{"formula": "hydroxyl-covered monoclinic HfO2(-111) with OH densities of 2.3 nm⁻² (terminal) and 2.3 nm⁻² (bridging)", "case": "N atom (in C16H40N4Ta; bonded to H, 2 C and Ta; donating an H bond to O) of reacted Ta(NtBu)(NEt2)3 (turned into C16H40N4Ta (with H from the slab, on O)), 0.57 nm⁻² coverage", "xc": "r2SCAN ΔSCF on r2SCAN+rVV10 geometries", "remark": "not checked against measurements; other products may be lower", "N 1s core-level shift relative to N bonded to 2 C and Ta in gas-phase Ta(NtBu)(NEt2)3 [eV]": 1.59, "initial-state part of the N 1s shift (relative to N bonded to 2 C and Ta in gaseous Ta(NtBu)(NEt2)3) [eV]": 2.00, "final-state (screening) part of the N 1s shift (relative to N bonded to 2 C and Ta in gaseous Ta(NtBu)(NEt2)3) [eV]": -0.41}
{"formula": "Si(100)-(2×1) slab with one OH at the same end of every dimer in a row and one H at the opposite end", "case": "N atom (in a molecule with no bond to the surface; bonded to H and 2 C) of intact adsorbed imidazole, 0.85 nm⁻² coverage", "xc": "HSE06 ΔSCF on r2SCAN+rVV10 geometries", "remark": "not checked against measurements; the surface is metastable, as it has a lower form", "core-level N 1s binding-energy shift (relative to N bonded to H and 2 C in gaseous imidazole) [eV]": -0.55}
{"formula": "α-cristobalite SiO2(101) with 4.9 single silanols per nm²", "case": "N atom (in C7H12HfN; bonded to 2 C and Hf; accepting an H bond from O) of the adsorbed product of the step O-Hf(C5H5)(NMe2)2* + H2 → O-HfH(C5H5)(NMe2)* + HNMe2 (earlier: HfCp(NMe2)3 binds at O-H and loses NMe2 as HNMe2), coverage 0.61 per nm²", "xc": "r2SCAN ΔSCF on r2SCAN+rVV10 geometries", "remark": "not checked against measurements; the product may have lower forms", "N 1s binding-energy shift relative to gas-phase HfCp(NMe2)3 (N bonded to 2 C and Hf), averaged over 3 atoms of this kind [eV]": 0.86, "initial-state part of the N 1s shift relative to N bonded to 2 C and Hf in gaseous HfCp(NMe2)3, a mean over 3 such atoms [eV]": 1.35, "final-state contribution to the N 1s core-level shift vs. N bonded to 2 C and Hf in gas-phase HfCp(NMe2)3, averaged over 3 such atoms [eV]": -0.49}
{"formula": "bare β-Si3N4(0001)", "case": "N atom (bonded to 2 C and Hf) of intact adsorbed HfCp(NMe2)3, coverage 0.67 per nm²", "xc": "r2SCAN ΔSCF on r2SCAN+rVV10 geometries", "remark": "not checked against measurements; the surface is metastable, as it has a lower form; partly dissociated, with a bond stretched by over 18%; at best metastable, as a reacted form is lower", "N 1s binding-energy shift relative to gas-phase HfCp(NMe2)3 (N bonded to 2 C and Hf), averaged over 3 atoms of this kind [eV]": 0.35, "initial-state part of the N 1s shift relative to N bonded to 2 C and Hf in gaseous HfCp(NMe2)3, a mean over 3 such atoms [eV]": 1.38, "final-state contribution to the N 1s core-level shift vs. N bonded to 2 C and Hf in gas-phase HfCp(NMe2)3, averaged over 3 such atoms [eV]": -1.03}